With r2SCAN, we obtain for orthorhombic Pd2Ag3Au (space group Cmmm) a states at Fermi level with spin-orbit coupling of 0.31 per eV per atom.
Calculations on TiMnIrAl (space group I-4m2) with r2SCAN yield an energy above hull of 0.0 meV/atom, a cohesive energy of 5.40 eV/atom, a density of 9.28 g/cm³ and a formation energy with spin-orbit coupling of -0.741 eV/atom.